r²SCAN predicts that orthorhombic Li₄RuGe (Immm) has a total magnetic moment per atom of 0.00 Bohr magnetons per atom.

rev-vdW-DF2 predicts that Hf3Se2Br6 (P2/m) has a cell volume per atom of 27.4 Å3/atom.

r²SCAN gives orthorhombic PbYCuSe₃ (Cmcm) a DOS effective mass of electrons mde of 2.29 m_e, a lightest principal electron mass of 0.46 m_e, a maximum directional electron effective mass of 1.39 m_e, an energy separation to the next conduction band at the CBM of 0.71 eV, a DOS effective mass md* for holes of 1.53 m_e and a smallest principal effective mass of holes of 0.56 m_e.

r²SCAN+rVV10 gives tetragonal Zr₅AlSb₂ (I4/mcm) a heat of formation of -0.77 eV per atom.